rhombohedral Ta2MoVC4 (R-3m), +1% biaxial strain in the (0001) plane by PET-OMAD-S (machine-learned potential) → atomic volume 10.3 Å^3/atom
tetragonal Na2CaH2Cl2 (P4/mmm) by r²SCAN+rVV10 → atomic volume 23.2 Å^3/atom